DFT results

Crystal  Space group  Theory  Average volume per atom [Å3/atom]
Ca₄Au₄As₃P  Cm, #8  PET-OMat-S+D3(BJ) (machine-learned potential)  21
TaWV₂S₈  P3m1, #156  r2SCAN+D3(BJ)  18
HgCd₃ZnTe₅  R3m, #160  DFT (r2SCAN)  34
CsRb₂MnO₄  I4̄, #82  DFT (r2SCAN)  23